* Al4N2AsSb (Pmm2): DFT (PBEsol) mean density of states in a window of roughly ±0.2 eV centred on E$_F$ 0.221 states/eV per atom
* Na$_2$Pd$_3$ (Immm): BEEF-vdW mean density of states in a window of roughly ±0.2 eV centred on E$_F$ 0.524 states/eV per atom
* MoPt2Au (P4/mmm), on the lattice of MoPt2Cu: hybrid DFT (HSE06) mean density of states in a window of roughly ±0.2 eV centred on E$_F$ 0.364 states/eV per atom, mean carrier speed at the Fermi energy 6.906 10⁵ m/s
* Ni$_2$AuIn (P4/mmm): LAK (remark: doubtful: the average over energy may be far from the value at the Fermi level itself, and can even change the other way) mean density of states in a window of roughly ±0.2 eV centred on E$_F$ 0.302 states/eV per atom